Simulation summary

DFT-r2SCAN predicts that N at the fcc Cu Σ5 (310)[001] symmetric tilt GB (most stable interstitial site, one solute atom per 0.81 nm²) (remark: this method missed its lab check) has a segregation energy from an interstitial site in bulk Cu (negative if bound) of -0.92 eV.

DFT-r2SCAN gives H at the Cu(111)/Ti(0001) coincidence interface (most stable interstitial site, one solute atom per 0.66 nm², matched at 4:3 surface cells, rotated by 30°, Ti strained by -0.6% and -0.6%) (remark: not checked against measurements; an idealized interface, with no sites tried inside the Ti) a segregation energy from an interstitial site in bulk Cu (negative if bound) of -0.90 eV.

DFT-r2SCAN gives H at the Cu(111)/Al-terminated wurtzite AlN(0001) coincidence interface (one solute atom per 0.72 nm², matched at 13:9 surface cells, rotated by 13.9°, AlN strained by -2.2% and -2.2%) (remark: not checked against measurements; an idealized interface, with no sites tried inside the AlN) a segregation energy from an interstitial site in bulk Cu (negative if bound) (most stable site) of -0.34 eV.

RPBE gives C at the Cu/SiO2 coincidence phase boundary, (111) plane of Cu against the O-terminated (0001) plane of α-quartz SiO2 (one solute atom per 0.66 nm², matched at 4:1 surface cells, rotated by 0°, SiO2 strained by 2.8% and 2.8%) (remark: not checked against measurements; an idealized interface, with no sites tried inside the SiO2; a lower, rearranged form isn't counted) a segregation energy from an interstitial site in bulk Cu (negative if bound) (most stable site) of -0.16 eV.